Calculated properties

crystal	system	theory	remark	result
interstitial hydrogen in amorphous InGaZnO$_4$ quenched at 270 K/ps	O of the OH group coordinated to 2 In + 1 Zn, avg. of 6 sites, ε$_F$ at CBM, vs. 1/2 H$_2$	HSE	a learned potential made the glass; not checked against measurements	formation energy (charge +1) -0.67 eV
Mo(C$_6$H$_6$)(CO) on Mo(110) with 8.0 preadsorbed O atoms per nm²	1.12 nm² of surface per periodic cell	RPBE//rev-vdW-DF2	the same calculation in rev-vdW-DF2 missed its lab check on clean surfaces; the layer rearranges into a higher form than its reference, and a lower one may exist	formation energy (against Mo(s), CH4(g), H2O(g) and H2(g)) 8.98 eV
Ta((CH3)3CN)(N(CH3)2) adsorbed on Al-terminated Al3Ta(110)	-	RPBE//rev-vdW-DF2	the same calculation in rev-vdW-DF2 missed its lab check	formation energy (against Ta(s), CH4(g), NH3(g) and H2(g)) 5.39 eV
Cl_O in amorphous In-Ga-Zn-O (In:Ga:Zn = 3:2:1)	E$_F$ at CBM, vs. ½Cl$_2$ and ½O$_2$, original O-site coordination: 1 Zn (2.01 Å) + 2 In (2.04, 2.10 Å)	HSE06 (relaxed in HSE06)	a learned potential made the glass; not checked against measurements; one site in one model; the ion has left its site, so it's more like an interstitial near a neutral vacancy	formation energy (charge -1) 2.27 eV
O vacancy occupied by a single H atom in a-In$_2$O$_3$	mean over sites, Fermi level at the conduction band minimum, against ½O$_2$ and ½H$_2$	HSE06 (relaxed in HSE06)	a learned potential made the glass; not checked against measurements; only 7 of 21 sites gave a value; some of its traps are shallow in r2SCAN, and may ionise in a larger cell	formation energy (charge -1) 4.64 eV
interstitial fluorine in amorphous indium gallium zinc oxide (In:Ga:Zn = 5:1:3)	site of a threefold-coordinated fluoride anion at charge -1, F bound to Zn at 2.02 Å and In at 2.33 and 2.38 Å, E$_F$ at the bottom of the conduction band, with respect to ½F$_2$	r²SCAN	a learned potential made the glass; not checked against measurements; one site in one model	formation energy (charge -1) -2.93 eV
V_O filled by one H in amorphous In-Zn-O, In:Zn = 1:1	local environment 1 In + 3 Zn, mean of 4 sites, E$_F$ at the CB minimum, energy references ½O$_2$ and ½H$_2$	HSE	a learned potential made the glass; not checked against measurements; some of its traps are shallow in r2SCAN, and may ionise in a larger cell	formation energy (charge -1) 4.62 eV
O at an interstitial site in amorphous In-Zn oxide (In:Zn = 1:3 at. ratio)	at a site where it rests at charge 0 as a peroxide ion, with O bonded to Zn at 1.95 Å, In at 2.21 Å, and O bonded to Zn at 1.95 Å, Zn at 2.06 Å, Fermi level at the conduction band minimum, against ½O2	HISS	a learned potential made the glass; not checked against measurements, and a related check on crystals missed; one site in one model; includes a lasting rearrangement of the glass	formation energy (charge -2) -1.19 eV
CCHCO adsorbed on Ir(111)	-	RPBE//rev-vdW-DF2	the same calculation in rev-vdW-DF2 missed its lab check	formation energy (against CH4(g), H2O(g) and H2(g)) 4.65 eV
fluorine substituting for oxygen in amorphous indium zinc oxide with In:Zn = 5:1	mean over sites, Fermi level at the conduction band minimum, against ½F$_2$ and ½O$_2$	DD-PBE0	a learned potential made the glass; not checked against measurements; some sites trap no further electrons	formation energy (charge +1) -1.40 eV
EtCp adsorbed on Ni/Si-terminated NiSi(111)	-	r²SCAN+rVV10//rev-vdW-DF2	the same calculation in rev-vdW-DF2 missed its lab check	formation energy (against CH4(g) and H2(g)) 5.80 eV
Ni(CH$_3$NC(CH$_2$)NCH$_3$) adsorbed on Si-terminated NiSi$_2$(111)	-	RPBE//rev-vdW-DF2	the same calculation in rev-vdW-DF2 missed its lab check; some starts fell apart, so it may be short-lived	formation energy (against Ni(s), CH4(g), NH3(g) and H2(g)) 5.48 eV
atomic C adsorbed on Si-terminated TaSi2(10-12)	-	rev-vdW-DF2	this method missed its lab check; the surface itself rearranges	formation energy (against CH4(g) and H2(g)) 1.87 eV
CH$_2$CHO* on Ru(0001)	-	r²SCAN+rVV10//rev-vdW-DF2	the same calculation in rev-vdW-DF2 missed its lab check	formation energy (against CH4(g), H2O(g) and H2(g)) 1.53 eV
self-trapped holes (a peroxide at charge +2) in amorphous In-Ga oxide (In:Ga = 2:1)	on atoms within a few Å of an O site at the top of the valence band, originally bonded to In at 2.02 Å, In at 2.07 Å, In at 2.14 Å, Fermi level at the conduction band minimum, against the perfect film	DD-PBE0	a learned potential made the glass; not checked against measurements, and a related check on crystals missed; one site in one model	formation energy (charge +2) 3.50 eV
Cl_O in amorphous In-Ga-Zn-O (In:Ga:Zn = 1:1:4)	O site, d(O–Zn) = 1.97, 1.97 Å and d(O–In) = 2.08, 2.48 Å in the defect-free cell, E$_F$ = E$_{CBM}$, chemical potentials from ½Cl$_2$ and ½O$_2$	HSE06 (relaxed in HSE06)	a learned potential made the glass; not checked against measurements; one site in one model; includes a lasting rearrangement of the glass	formation energy (charge +1) 1.13 eV; formation energy (charge -1) 3.11 eV